Compound & Symmetry & System & experiment & Functional & Remark & Result \\
\hline
tetragonal NbAg & P4/nmm, tetragonal & (001) biaxial strain, ε_∥ = +1%, ε_⊥ = 0 & - & r2SCAN & - & D(E) averaged from about 0.2 eV below to about 0.2 eV above E_F 0.718 states/eV per atom; Fermi velocity averaged over the Fermi surface 4.267 10⁵ m/s; energy difference ΔE with respect to the unstrained lattice 3.220 meV per atom; average of the two in-plane principal stresses (tension taken as positive) 3.103 GPa \\
hexagonal V2STe2 & P-6m2, hexagonal & - & - & PBEsol & doubtful: the average over energy may be far from the value at the Fermi level itself, and can even change the other way & D(E) averaged from about 0.2 eV below to about 0.2 eV above E_F 0.480 states/eV per atom \\
orthorhombic Sn2Si2CGe3 & Cmm2, orthorhombic & - & - & SevenNet-l3i5 (machine-learned potential) & - & heat of formation 0.24 eV atom⁻¹ \\
tetragonal Al2PAs & P-4m2, tetragonal & shear strain of +1.5% between the [001] and [110] directions & - & GW (G0W0@PBE) & - & calculated E_g^dir 2.068 eV \\
trigonal GaAl3N4 & P3m1, trigonal & (0001) biaxial strain, ε_∥ = -1.5%, ε_⊥ = 0 & - & PBEsol & - & low-frequency dielectric constant 8.7 \\
AgScTe2 & P4/mmm & at 1 GPa & - & MS2 & - & calculated band gap 0.00 eV \\
rhombohedral Mg2TiSiO6 & R3, rhombohedral & [1-100] axis strained uniaxially by -3% & - & PBE & - & lattice parameter c 13.79 Å; crystal density 3.810 g/cm3; mean distance to the closest neighbouring atom 1.856 Å; minimum first-shell coordination distance d_min of Mg 2.016 Å; longest Mg–neighbour distance in the first coordination sphere 2.215 Å; mean transverse normal strain 0.869 % \\
CH & P-3m1 & +1.5% shear strain between [11-20] and [1-100] & - & LDA & - & energy difference ΔE with respect to the unstrained lattice 1.144 meV per atom; shearing stress 4.034 GPa \\
orthorhombic InAlBi2 & Pmmm, orthorhombic & shear strain of +3.6% between the [001] and [100] directions & - & PBE & - & D(E) averaged from about 0.2 eV below to about 0.2 eV above E_F 0.453 states/eV per atom; Fermi velocity averaged over the Fermi surface 9.560 10⁵ m/s; energy difference ΔE with respect to the unstrained lattice 1.803 meV per atom; shearing stress 0.538 GPa \\
tetragonal TaWRu3Co3 & P4mm, tetragonal & (001) in-plane biaxial strain of +1.5% & - & optB88-vdW & - & mean atomic volume 13.4 A^3/atom \\
Nb2VRe & P2/m & - & - & PBEsol & - & bulk modulus 235 GPa \\
trigonal AlGa2N3 & P3m1, trigonal & - & - & LDA & - & elastic stiffness c33 401.8 GPa; elastic stiffness c44 101.0 GPa \\
Mg2GaAl3O8 & Cm & +1.5% uniaxial strain along [010], other dimensions held & - & PBE0@PBE & - & calculated E_g^dir 5.712 eV \\
rhombohedral CdZn4S3Se2 & R3m, rhombohedral & - & - & r2SCAN & - & heat of formation -0.89 eV atom⁻¹ \\
AgAlTe2 & I-42d & - & band gap 2.2 eV (chalcopyrite) & PBE+SOC & - & calculated band gap 0.83 eV \\
monoclinic TiSi2O6 & C2, monoclinic & (100) in-plane biaxial strain of -1% & - & r2SCAN & - & low-frequency dielectric constant 5.5 \\